Calculated properties

In2Si2O7 (indium disilicate) in P21/c was studied in G0W0 with spin-orbit coupling, where its calculated band gap equals 5.74 eV.

Nb4GaGeC2 in P-6m2 was studied in r2SCAN, where its cell volume per atom equals 14.4 Å^3/atom.